Calculated properties

formula & symmetry & system & functional & remark & result \\
\hline
Al$_{3}$N$_{2}$P & Amm2 & - & PBE+D3(BJ) & - & formation energy -0.23 eV per atom \\
HfMo$_{2}$N$_{6}$Ti$_{2}$Zr & Pm & biaxial ε$_{∥}$ = +2%, (001) plane & r2SCAN & - & theoretical E$_{gap}$ 0.00 eV \\
Pb2ZnS2Se & P3m1 & - & PBEsol & - & volume per atom 23.0 A^3/atom \\
rhombohedral AlBiO$_{3}$ & - & biaxial ε$_{∥}$ = -1.5%, (0001) plane & LDA & - & conduction-band effective mass 0.35 m0 \\
silver tantalate & Pm$\bar{3}$m & - & PBEsol & - & formation energy -2.02 eV per atom \\
B1 hafnium(III) nitride & - & - & SCAN & - & mean density of states in a window of roughly ±0.2 eV centred on E$_{F}$ 0.291 states/eV per atom; average Fermi velocity 11.30 10⁵ m/s \\
In$_{2}$Li$_{2}$S$_{3}$Se & C2 & - & PBEsol & - & hole effective mass (harmonic mean over directions) 0.547 m0; isotropic shear modulus μ (Hill approximation) 15.50 GPa; Young's modulus E in the Hill approximation 40.90 GPa; Poisson's ratio (Hill) 0.320; v$_{L}$ (polycrystal) 3.951 km s⁻¹ \\
BaHfSi3O9 & P-6c2 & - & LDA & doubtful: it includes the strain energy of another functional's geometry & formation energy -3.34 eV per atom \\